Calculated properties

r²SCAN run on tetragonal ordered Cs₀.₂₅K₀.₂₅Na₀.₅Li₃SiO₄ (No. 87) finished: highest polar longitudinal frequency = 1009 cm-1
r2SCAN and r2SCAN+rVV10 run on orthorhombic Ba₅As₂O₂ (No. 46) finished: highest polar longitudinal frequency = 386 cm-1